We ran MACE-MPA-0 (machine-learned potential) on BaSr2InGaSn2 (space group Imm2) and found that its energy relative to the composition-weighted average of Ba3InGaSn2 and Sr3InGaSn2 in their Imm2 forms is 17.18 meV per atom.